Q: What does r2SCAN+rVV10 give for Zn2Al2S5 in P3m1?
A: The formation enthalpy is -1.04 eV per atom.

Task: estimate the r2SCAN meta-GGA result for Ni₂Hg₁₅O₃ (nickel mercury oxide) in C2/m.
Answer: formation enthalpy -0.23 eV per atom